Calculated properties

Calculations on Ag1 As1 S1 (001) in Pnma (5.9 Å film) with DFT-HSE06 (remark: doubtful: the k-mesh, or the interpolation on it, may be too coarse) yield a work function φ of 4.47 eV.

Calculations on a neutral Ge vacancy (next to 2 C) in Ge3C2 in Imm2 (30-atom cell) with r2SCAN+D3(BJ)-ATM+SOC yield an average DOS within approximately ±0.4 eV of the Fermi level of 0.140 states/eV per atom.

Calculations on Br2 H6 S1 Se1 in R3m with DD-r2SCANH yield a computed electronic band gap of 6.46 eV.

Calculations on IrFe3Ru5 in Imm2 with DFT-HSE06 (remark: doubtful: it includes the strain energy of another functional's geometry) yield a ΔEf of 0.12 eV/atom.

With MEAM (force field), we obtain for Pd1 V1 in Pnma a mean atomic volume of 14.3 Å^3/atom.

With DFT (LDA), we obtain for the (001) surface of CoSn4 in I41/acd (11.5 Å film) (remark: doubtful: it includes the strain energy of another functional's geometry) an E_surf of 0.67 J/m^2.

With PET-OMAD-S (machine-learned potential), we obtain for Ag1 Ca3 In2 (110) in P4/mmm (10.5 Å film) an E_surf of 0.55 J/m^2.

Calculations on C3 Mo1 N1 Ti3 (11-20) in R3m (6.0 Å film) with r2SCAN+SOC (remark: doubtful: it includes the strain energy of another functional's geometry) yield an E_surf of 3.20 J/m^2.

Calculations on Cu4 La1 Si4 Y1 in Cmmm with vdW-DF3-opt2 yield an average DOS within approximately ±0.4 eV of the Fermi level of 0.249 states/eV per atom.

With TM, we obtain for the (11-20) surface of NaCd4P3 in R-3m (6.5 Å film) (remark: doubtful: it includes the strain energy of another functional's geometry) an E_surf of 0.69 J/m^2.

Calculations on Al1 Cs1 Te2 (100) in I4/mcm (13.5 Å film) with DFT-HSE06 yield a valence band maximum below the vacuum level of 5.72 eV.

With HSE03, we obtain for the point defect Vac_O^× (site 2 of 4) in O4 V2 Zn1 in R3m (28-atom cell) a computed energy separation between the highest filled and lowest empty states of 1.257 eV, a total spin magnetic moment of the cell of 16 μB and a largest local magnetic moment (spin contribution) of 1.926 μB.

Calculations on Sn substituting for As in PdAsO4 in I41md (1 in 6) with DFT-HSE06 yield a substitutional energy of -2.10 eV.

Calculations on a neutral Al-on-Ga antisite in Sr5Ga2Al3Sn in P-6m2 (33-atom cell) with DFT-r2SCAN yield an average DOS within approximately ±0.4 eV of the Fermi level of 0.331 states/eV per atom.

With PET-OMat-S (machine-learned potential), we obtain for Ge substituting for Si in TiNb2Si2 in P4/mbm (1 in 12) a substitutional energy of 0.53 eV.

Calculations on F6 Ga1 Y1 (001) in Fm-3m (16.2 Å film) with DFT-HSE06 yield an average distance from each atom to its closest neighbor of 1.918 Å, a distance between the top and bottom atomic planes of the slab of 15.98 Å and a minimum atomic pair distance r_min of 1.759 Å.